DFT results

4H-SiC in P63mc, Mg on Si's site next to interstitial F, 4H polytype, charge +1, C1 but nearly Cs symmetry, local vibrational mode: the highest of 5, mostly of atoms other than the defect's F and Mg, in a phonon gap
functional: HSE06 at r2SCAN's lattice
remark: its lab check passed, but had no case like this; the ground state's spin is unsure
ω_harm: 713 cm^-1

ZnS (zinc sulfide) in F-43m, in shear on (111) along [11-2], other stresses relaxed
functional: r2SCAN
remark: this method missed its lab check; another distortion may set in much earlier
ideal shear strength τ_max (first peak of true stress vs. strain): 6.09 GPa
theoretical shear strength normalised by the shear modulus: 0.226